Simulation summary

| Crystal | Space group | Functional | H–O nearest-neighbor distance [Å] | Si–O nearest-neighbor distance [Å] | Ca–O nearest-neighbor distance [Å] |
|---|---|---|---|---|---|
| Ca6Si3O11(OH)2 | P-1 | r2SCAN | 0.96 | 1.60 | 2.27 |